CoMoN2 (P63/mmc, hexagonal) (at the lattice parameters of CdMoN2) was studied in AM05, where its magnetization M equals 0.71 μB per atom.